Computed values

We ran rVV10 on monoclinic C₁₈H₈N₄O₂ (C2/m, #12) (under 6 GPa) and found that its calculated VBM–CBM gap is 1.1 eV.
We ran DFT-PBEsol on monoclinic ScYSe₃ (P2₁/m, #11) (fixed ScBiSe₃ cell) and found that its calculated VBM–CBM gap is 1.0 eV.
When tetragonal LiZrPdIn (P4/nmm, #129) is calculated with DFT (LDA), the calculated VBM–CBM gap is 0.0 eV.
When monoclinic NaGaCl₃Br (Cm, #8) is calculated with DFT-PBEsol, the calculated VBM–CBM gap is 3.7 eV.
When orthorhombic Sb₂O₂Se (Immm, #71) is calculated with DFT (r2SCAN), the calculated VBM–CBM gap is 0.0 eV.
We ran DFT-PBEsol on Cs2RuCl5Br (I4mm) and found that its calculated VBM–CBM gap is 0.0 eV.
We ran DFT (r2SCAN) on orthorhombic CN₆O (Pnma, #62) (under 4 GPa) and found that its calculated VBM–CBM gap is 3.6 eV.
We ran GW (G0W0@PBEsol) on C7H4BrNO (P21) (at 4 GPa) and found that its calculated VBM–CBM gap is 4.4 eV.